Simulation summary

cubic platinum dialuminide (Fm-3m, no. 225), N at a vacancy of Pt near Pt on Al's site
functional: PBEsol
remark: not checked against measurements
formation energy relative to that of interstitial N next to a vacancy of Al: -0.78 eV